YSc3S4 (space group Pm-3m); r2SCAN (remark: doubtful: it includes the strain energy of another functional's geometry); mixing energy relative to YS and ScS in the Fm-3m structure 33.12 meV/atom